## tetragonal (P42/nmc) HfO2 co-doped with 6.25 at.% Al and 6.25 at.% Nb (cation basis), coherent with the (001) plane of the polar phase at +2% biaxial strain, in its own most stable orientation, one SQS supercell (Hf28Al2Nb2O64)
HSE06 on r2SCAN+rVV10 geometries results
remark: not checked against measurements; the tetragonal cell is distorted, and is tetragonal only on average
calculated E_gap (counting any defect levels): 4.9 eV

## fluorinated α-phase Al2O3(0001) with 10.2 F per square nanometre, reaction Al* + DME(g) → Al(DME)* (DME = 1,2-dimethoxyethane) at a top Al atom (originally bonded to 3 F and 3 O), restructured surface, 1.37 nm² supercell
rev-vdW-DF2//r2SCAN+rVV10 results
remark: not checked against measurements; a state may be metastable; the surface has many rebuilt forms, and lower ones may exist
reaction energy of ligand uptake: -2.15 eV

## bilayer of GaSe-type GaInS2 (S-Ga-In-S from the bottom) on GaSe in AbbA CaaC stacking, site letters run upward, cations lowercase and anions uppercase, layers constrained to equal in-plane lattice constants
r2SCAN+rVV10 results
remark: not checked against measurements
energy difference ΔE from the AbbA BccB stacking order: 0.72 meV per unit cell
interlayer separation measured between the facing planes of atoms: 3.224 angstrom
change in electrostatic potential from the bottom vacuum to the top vacuum: -390.9 mV
frequency of the shearing vibration between rigid layers: 14.1 cm-1
LB mode frequency (rigid-layer approximation): 26.0 cm-1
areal density of electrons transferred from the bottom to the top layer: 0.09 ×10¹² cm⁻²

## Si3N4 on the polar faces of GaN, Si atom (bonded to 4 N at 1.70 to 1.78 Å; 3.4 Å from the defect's centre; 3.2 Å into the amorphous Si3N4 from the interface at the N face (000-1) of GaN) at an N vacancy (charge +1; 4.0 Å into the amorphous Si3N4 from the interface at the N face (000-1) of GaN) in a stack
HSE06 ΔSCF results
remark: atoms' shifts narrowly missed their lab check; one small model of the interface; the frozen core made Si's shifts 12% too large in test molecules
Si 2p binding energy shift relative to the average inside the defect-free amorphous Si3N4: 0.39 eV